Calculated properties

dissociation of adsorbed Ni(CH2CHCH2)2 into adsorbed Ni(CH2CHCH2) and CH2CHCH2 on the Al-terminated NiAl(100) surface
functional: RPBE//rev-vdW-DF2
remark: the top lies below the separated reactants or products
activation energy (E_a) relative to the adsorbed reactant state: -0.11 eV
transition-state energy relative to the gas-phase reactant: -2.23 eV

β-Ga2O3, arsenic on the gallium site, at the Ga site with 4 O neighbors (average distance 1.84 Å), spin moment 0 μB in the +2 charge state and 1 μB in the +1 charge state
functional: HSE
remark: one charge is never the lowest (negative U)
trap level E_t − E_v (2+/1+): 3.62 eV
trap depth E_c − E_t (2+/1+): 0.59 eV

zinc-blende GaAs (space group F-43m), Mn on Ga's site, charge 0, spin 2, about C3v symmetry, nucleus: As with 3 Ga at 2.43 to 2.44 Å and 1 Mn at 2.52 Å, 2.52 Å from the atom with the most spin
functional: HSE
remark: rough, as it's sensitive to the k-mesh; the isotropic part lacks core polarization; in a test radical the isotropic part was over 25% off the all-electron value
⁷⁵As A-tensor principal value closest to zero: 13.5 MHz
⁷⁵As principal hyperfine coupling constant of intermediate magnitude: 13.5 MHz
largest-magnitude principal value of the ⁷⁵As hyperfine tensor: -26.6 MHz

Mg at the Σ3 (111)[1-10] symmetric tilt grain boundary (coherent twin) in fcc Rh, substituting for Rh, 5.33 solute atoms per nm²
functional: PBEsol + Landauer transport
remark: the same calculation in r2SCAN missed its lab check on pure metals' clean boundaries; may not be converged
excess specific resistance relative to the clean boundary: 0.371 fΩ m²
ASR (area-specific resistance): 0.449 fΩ m²
R̄: 49.7 %
area-normalized Landauer conductance: 1.108 ×10¹⁵ S/m²

an O dangling bond (backed by one Si) near the interface of SiO2 on Si(111), 4.2 Å into the amorphous SiO2 from interface 1, Fermi level at the VBM of Si, against H2 molecules
functional: HISS
remark: one site in one model; the defect moves or rebonds away from this site; its rebonding leaves an atom further out short of a bond; not checked against measurements
formation energy of the defect in charge state 0 relative to the same site passivated by hydrogen: 0.44 eV

monoclinic ZrO2 (space group P21/c), Ga on Zr's site next to a vacancy of O, charge 0, spin 1/2, on the O site with 3 Zr at a mean 2.09 Å, about C1 symmetry, nucleus: O with 1 Ga at 2.01 Å and 2 Zr at 2.04 to 2.07 Å, 3.67 Å from the atom with the most spin
functional: PBEsol on HSE06 geometries
remark: this charge is never the stable one
isotropic ¹⁷O HFCC: -21.5 MHz
¹⁷O dipolar hyperfine coupling T (A∥ = a_iso + 2T): -3.65 MHz
e²qQ/h for ¹⁷O: -1.39 MHz
site spin magnetisation (Voronoi-cell integration): 0.043 electrons

amorphous Ga-Zn oxide (Ga:Zn = 2:1), O atom (bonded to 2 Ga and 2 Zn at 1.91 to 2.10 Å), defect-free, quenched sample 7
functional: r2SCAN with semicore states
remark: such values missed their lab check; a learned potential made the glass
electric quadrupole coupling constant C_Q of the O-17 nucleus: 3.18 MHz

amorphous SiO2 with 1.4 free OH per nm², etch step (*O)SiF3 + H2O(g) → *OH + SiF3(OH)(g) (H2O breaking the last Si-O back bond; once the site has reacted with 2 HF), at the Si that starts bonded to F at 1.56, F at 1.57, F at 1.58 and O at 1.59 Å, whose 1.59 Å bond breaks, 1.45 nm² cell
functional: HSE06-D3(BJ)//r2SCAN+rVV10
remark: not checked against measurements; one patch of a glass that a learned potential made; one site of one small amorphous model; the surface is metastable, as it has a lower form
binding energy of the reactant to the surface (negative if bound): -0.52 eV
reaction energy from separated reactants to separated products: 0.35 eV
reaction energy from separated reactants to separated products at the most favorable site found: 0.28 eV
energy change on forming the adsorbed products from the separated reactants: -0.46 eV
desorption energy E_des of the volatile product: 0.81 eV

bond scission of adsorbed CCCH2O that gives CCCHO* and H* on iridium (100)
functional: harmonic transition-state theory on r2SCAN+rVV10//rev-vdW-DF2
remark: the same calculation in rev-vdW-DF2 missed its lab check on barriers
log10(k_1/s⁻¹), forward step, T = 200 °C: 4.3
log10(k_1/s⁻¹), forward step, T = 300 °C: 5.8
log10(k_1/s⁻¹), forward step, T = 400 °C: 6.9
log10(k_rev/s⁻¹) at 300 °C, per site at unit coverages: 0.5

zincblende Si0.5Ge0.5, zinc on the silicon site, an ordered alloy, charge 0, spin 1, about C3v symmetry, nucleus: Si with 4 Ge at 2.39 to 2.41 Å, 4.68 Å from the atom with the most spin, mean of 3 alike
functional: HSE
remark: probably depends on the cell's size; the isotropic part lacks core polarization
isotropic ²⁹Si hyperfine parameter A_iso: -1.26 MHz
b(²⁹Si) (A∥ = a + 2b): -1.15 MHz

added Sr atom in a-SiBCN (8% H), defect charge +2, E_F at mid-gap, mean over cells (lowest-energy site in each)
functional: r²SCAN
remark: not checked against measurements; the glass is a bond-switching model; the guest binds to a flaw of the glass in some cells; the glass settled further in some cells
E_sol (ref. bulk Sr): -1.74 eV
dissolution energy with respect to a free Sr atom: -3.57 eV

Si2N2O (space group Cmc21), P on Si's site next to P on Si's site, charge -1, spin 1/2, about C1 symmetry, nucleus: O with 1 P at 1.62 Å and 1 Si at 1.64 Å, 1.62 Å from the atom with the most spin
functional: DD-PBE0 on HSE06 geometries
remark: this charge is never the stable one
isotropic ¹⁷O HFCC: -16.4 MHz
¹⁷O dipolar hyperfine coupling T (A∥ = a_iso + 2T): -13.9 MHz
e²qQ/h for ¹⁷O: -5.59 MHz
site spin magnetisation (Voronoi-cell integration): 0.087 electrons

SnF4(001), reaction Sn* + F* + Htfac(g) → Sn(tfac)* + HF(g) (tfac = trifluoroacetylacetonate) at a top Sn atom (originally bonded to 6 F), in-plane supercell area: 1.65 nm2
functional: rev-vdW-DF2//r2SCAN+rVV10
remark: not checked against measurements
ΔE of ligand uptake: -0.19 eV

wurtzite ZnO, gold on the zinc site, most favourable atomic arrangement for each defect charge
functional: r²SCAN
remark: not checked against measurements
defect relaxation volume in charge state -1 at E_F = E_VBM: 8.0 Å^3
defect relaxation volume in charge state -1 at E_F = E_CBM: 6.3 Å^3
strain derivative of the defect formation energy, dE_f/dε, for biaxial tension in the (001) plane, q = -1, E_F at the VBM: -85 meV/%
lowest slope of formation energy vs. tensile strain among defect orientations, uniaxial stress along [100], charge -1, Fermi level at the valence band maximum: -32 meV/%
max. dE_f/dε over orientations (uniaxial stress ∥ [100], tensile ε > 0, q = -1, E_F = E_VBM): -18 meV/%

BN, nitrogen recoil atom, hexagonal BN structure, bonded to 3 B, 192-atom cell at 0 K, at r2SCAN+rVV10's lattice, kicked about 3° off [11-20], 33° from pointing at a bonded neighbour, on a line that passes 0.1 Å from the N atom 2.5 Å ahead, one trajectory after a recoil of 32.6 eV
functional: RPBE on r2SCAN geometries
remark: not checked against measurements
stored energy of the relaxed damage: 9.48 eV

wurtzite AlN (space group P6_3mc, no. 186), hafnium-zinc pair (Hf(Al)–Zn(Al)), charge +1, spin 1/2, about Cs symmetry, nucleus: N with 3 Al at 1.90 Å and 1 Zn at 2.19 Å, with the most spin
functional: HSE
isotropic ¹⁴N hfcc: 16.8 MHz
axial part b of the ¹⁴N hyperfine interaction (A∥ = a_iso + 2b): 29.2 MHz
¹⁴N nuclear quadrupole coupling constant: 5.43 MHz
η: 0.00
site spin magnetisation (Voronoi-cell integration): 0.609 electrons
integrated s spin density inside the atomic PAW sphere: 0.014 electrons

ZnEt2 adsorbed on Ge(111), with one H on each top Ge atom, molecular adsorption, coverage 0.80 nm⁻²
functional: r2SCAN+rVV10
minimum nonbonded Zn(ads)···H(surf) distance: 2.24 Å

dissociation of adsorbed CH3CH(CH3)OH into adsorbed CH3C(CH3)OH and H on Cl-precovered Ru(0001) (5.9 Cl atoms per nm²), periodic surface cell of 1.02 square nanometres
functional: rev-vdW-DF2
remark: this method missed its lab check on clean surfaces' barriers; the barrier may be too high, as the path starts above the reactants' lowest state; the barrier may be too low, as DFT didn't follow the whole path
activation energy (E_a) relative to the adsorbed reactant state: 1.46 eV
transition-state energy relative to the gas-phase reactant: 0.49 eV

reactant complex of the gas-phase oxidative addition Cu(acac) + SiH2Cl2 → CuH(SiHCl2)(acac), singlet; acac: acetylacetonate
functional: ωB97M-V//ωB97X-D3(BJ)
remark: not checked against measurements
298 K enthalpy referenced to the isolated reactants: -67.1 kJ mol⁻¹

a 5-atom Bi cluster on monolayer MoTe2, unreacted with the surface
functional: GGA-PBEsol
remark: the same calculation in r2SCAN+rVV10 missed its lab check
energy of the heaped or upright form relative to the flat-lying form: -1.06 eV

C diffusion along the Σ3(111)[1-10] symmetric tilt GB in bcc Mo
functional: RPBE
remark: the same calculation in r2SCAN missed its lab check
relative energy of substitutional C, referenced to the most stable C state there: 1.18 eV
relative energy of interstitial C, referenced to the most stable C state there: 0.00 eV

amorphous In-Ga-Zn oxide (In:Ga:Zn = 1:3:6), O atom (bonded to 1 In and 3 Zn at 1.92 to 2.21 Å), defect-free, quenched sample 5
functional: LAK on r2SCAN geometries
remark: such values missed their lab check; a learned potential made the glass
electric quadrupole coupling constant C_Q of the O-17 nucleus: 1.80 MHz

the gas-phase abstraction CuI + SiCl3 → Cu + SiCl3I
functional: transition-state theory with Eckart tunneling on PBE0-D3(BJ)//ωB97X-D3(BJ)
remark: not checked against measurements; overstated, as the saddle lies below the reactants
log10(k_∞/cm³ molecule⁻¹ s⁻¹) at 100 °C: -9.7
log10(k_∞/cm³ molecule⁻¹ s⁻¹) at 200 °C: -10.2
log10(k_∞/cm³ molecule⁻¹ s⁻¹) at 300 °C: -10.9
log10(k_∞/cm³ molecule⁻¹ s⁻¹) at 400 °C: -11.3

h-BN-like ZnS with 8.33% Mg substitution on the cation sublattice, layers constrained to be planar, cell and ions relaxed to zero stress, single Zn44Mg4S48 SQS cell
functional: HSE06 on r2SCAN+rVV10 geometries
remark: not checked against measurements
energy difference from the wurtzite phase, E − E_wurtzite: 311.9 meV per formula unit